Ge₂STe (No. 11), (100) surface, 11.5-Å-thick slab by HSEsol+SOC => CBM depth below vacuum 3.5 eV
Al₂BAs₃ (No. 44), (010) surface, 17.1-Å-thick slab by LAK => CBM depth below vacuum 3.9 eV
InSbSTe2 (Pm), sheet, 2 layers by rVV10 (remark: doubtful) => CBM depth below vacuum 5.4 eV
AgCsBr₂, (100)-oriented film, roughly 10 Å in thickness, outermost Ag sites occupied by Li by DFT (PBEsol) => CBM depth below vacuum 2.5 eV
vanadium(III) oxyfluoride (No. 92), (001) surface, 12.1-Å-thick slab by r2SCAN+D3(BJ) => CBM depth below vacuum 3.7 eV
Mg₅SrP₄ (No. 164), (11-20) surface, 8.4-Å-thick slab by HLE16 => CBM depth below vacuum 3.0 eV
Sb₆S₄Te₅ (No. 8), two-dimensional crystal, 2L by r2SCAN+D3(BJ) (remark: doubtful) => CBM depth below vacuum 4.3 eV
Pb₅S₂I₆ (No. 12), two-dimensional crystal, 1 ML by HSE12s => CBM depth below vacuum 3.5 eV